Simulation summary

interstitial O2 in amorphous InGaZnO_x (In:Ga:Zn = 5:1:6), at a site beside a void where it rests at charge 0 as a triplet O2 molecule, with O bonded to In at 2.64 Å, and O bonded to Zn at 2.29 Å, Zn at 2.38 Å / HSE06 (remark: a learned potential made the glass; not checked against measurements, and a related check on crystals missed; one site in one model; includes a lasting rearrangement of the glass) / U_eff: -0.17 eV
m-HfO2, Ir_Hf defect, net spin moment: 1 μB for charge -2, 0 μB for charge -3 / DD-r2SCAN (remark: one charge is never the lowest (negative U); such barriers missed their lab check, and real ones can be far lower) / classical electron capture barrier at charge -2 from the configuration coordinate diagram: 0.14 eV / nonradiative electron capture barrier in the Marcus approximation, charge state -2 before capture: 0.19 eV
ScOs2 [P63/mmc] / PBEsol + Boltzmann transport (remark: the same calculation in r2SCAN missed its lab check; the mean free path is too short for Boltzmann transport to be reliable) / phonon-limited electrical resistivity along a at 295 K: 87.5 μΩ cm / ρph along the c axis at 295 K: 30.9 μΩ cm / orientationally averaged phonon-limited resistivity at 295 K: 54.4 μΩ cm
amorphous 1:1:4 indium-gallium-zinc oxide, O atom (bonded to 4 Zn; 2.08 Å from the defect) at interstitial H (charge +1; as a hydroxyl; nearest metals Zn at 2.3 Å, Zn at 2.4 Å, Zn at 2.5 Å, Zn at 2.6 Å and In at 2.7 Å) / LAK on r2SCAN geometries (remark: such values missed their lab check; a learned potential made the glass) / ¹⁷O C_Q: 1.76 MHz